Within r²SCAN+U+rVV10, MgMn₄Cr₂O₁₂ (magnesium manganese chromium oxide) (C2) is found to have an energy of formation of -2.04 eV/atom.